## surface reaction SiHCl_ads → SiH_ads + Cl_ads on CoSi2(110), Co/Si termination
rev-vdW-DF2 results
transition-state Si–Cl bond length for the bond being broken: 2.60 Å
ν‡ (magnitude of the imaginary frequency, fixed slab): 110 cm^-1
net charge on the adsorbate at the saddle point (Bader partitioning): -0.25 e
zero-point energy correction to the forward activation energy: -0.03 eV